Computed values

formula & symmetry & functional & result \\
\hline
La2ZnS4 & #62 & r²SCAN+rVV10 & electron mass (along b) 0.82 m_e; electron mass (along c) 0.84 m_e; electron mass (along a) 6.4 m_e \\
Cr3GeN & #113 & r2SCAN meta-GGA & field gradient Vzz (Ge) 6.17 ×10²¹ V/m²; field gradient's asymmetry (Ge) 0.37; quadrupole coupling size (Ge) 29.2 MHz; highest NQR line (Ge) 4.82 MHz; field gradient Vzz (N) -0.02 ×10²¹ V/m² \\
Fr2VBr6 & #139 & r²SCAN+U+rVV10 & net magnetic moment 0.1 μB per atom \\
Ca4PtN & #15 & r2SCAN meta-GGA & formation energy -0.8 eV per atom \\